Within perturbation theory (r2SCAN), NaInSb4 [Pnma, No. 62] (temperature: 600, bands: hse06, carriers: electrons, doping: 19) is found to have an ε_inf specified in the AMSET settings of 13.0.

Within PBEsol, AcMg2Si2 [P4/mmm] is found to have a cell volume per atom of 22.3 Å^3/atom.

Hf5NbN6 [C2/m, No. 12] was studied in r2SCAN, where its density equals 12.89 g/cm^3, its energy above the convex hull of competing phases equals 43 meV atom⁻¹, its atomization energy per atom equals 7.36 eV per atom and its density of states at the Fermi level equals 0.26 per eV per atom.

Ga2AlN3 [P3m1] (temperature: 300) was studied in Boltzmann equation in PET-MAD, on a structure that the potential relaxed and DFT didn't, where its MLIP-BTE ⟨κ_lat⟩ at 300 K equals 140.65 W/(m K), its largest principal value of the lattice thermal conductivity tensor at 300 K (machine learning interatomic potential, phonon BTE) equals 156.57 W/(m K), its Boltzmann-transport lattice thermal conductivity κ_l along the poorest-conducting direction at 300 K from a machine-learned force field equals 108.80 W/(m K), its lattice thermal conductivity anisotropy ratio κ_max/κ_min at 300 K (BTE, machine-learned potential) equals 1.44, its mean phonon thermal conductivity κ_ph at 300 K for isotopically pure material (Boltzmann transport, machine-learned force field) equals 157.66 W/(m K) and its average phonon linewidth-to-frequency ratio at 300 K from the Boltzmann transport equation with a machine-learned interatomic potential equals 0.25 %.

Within r2SCAN, the (1 0 3) surface of Pb2TeF2 [I4/mmm, No. 139] is found to have an ionization potential of 4.53 eV.

Within a fit to the RPA's screening (on r2SCAN's bands), zircon-type ZrSiO4 is found to have a screening wavenumber of 1.46 Å⁻¹.

Within r2SCAN, YSi3O2 [P-3m1] (temperature: 300) is found to have a c-axis lattice thermal conductivity at 300 K from the Boltzmann transport equation with r2SCAN of 4.99 W/(m K).

MgAlAsSe [R3m] was studied in DD-r2SCANH with spin-orbit coupling, where its calculated bandgap energy equals 3.09 eV.

BaNbO2N [Pmc2_1, No. 26] was studied in r2SCANh, where its cell volume per atom equals 14.4 Å^3/atom.

PtSiS [P213] (temperature: 900, bands: hse06, carriers: holes, doping: 19) was studied in AMSET without the carriers' screening of phonons (r2SCAN's bands fitted to HSE06's, with spin-orbit coupling), where its POP share of the total hole scattering rate at 900 K (pure crystal) equals 89 %, its Fröhlich scattering rate for holes in the pristine material at 900 K equals 49.9 per ps and its p-type Seebeck coefficient S (10¹⁹ cm⁻³, 900 K, AMSET) equals 497 uV/K.

Within derived from AMSET without the carriers' screening of phonons (r2SCAN's bands fitted to HSE06's, with spin-orbit coupling), and from the phonons' Boltzmann equation (r2SCAN), Sr4PtAs2 [I-42d, No. 122] (temperature: 300) is found to have a figure of merit zT at 600 K and optimal electron doping, with κ_l scaled from its 300 K value of 0.91.

Within optB86b-vdW, Ta5Se2 [I4/mmm, No. 139] is found to have an E_form of -0.40 eV per atom.